Computed values

SnGeTe$_{2}$ (P4/mmm, tetragonal); PW91 (remark: doubtful: it includes the strain energy of another functional's geometry); mixing enthalpy with respect to Fm-3m SnTe and Fm-3m GeTe: 32.70 meV atom⁻¹